First-principles data

SrMgOTe (space group P63mc) by SevenNet-l3i5 (machine-learned potential) => C44 21.57 GPa, Hill-averaged Poisson ratio 0.281, longitudinal wave velocity of the polycrystalline aggregate 4.039 km s⁻¹, S-wave velocity of the polycrystalline material 2.230 km s⁻¹, Debye temperature from elastic constants 251.7 K
BeCdSSe (space group No. 156) by PET-OMat-S (machine-learned potential) => C44 16.44 GPa, Hill-averaged Poisson ratio 0.335, longitudinal wave velocity of the polycrystalline aggregate 4.435 km s⁻¹, S-wave velocity of the polycrystalline material 2.211 km s⁻¹, Debye temperature from elastic constants 265.2 K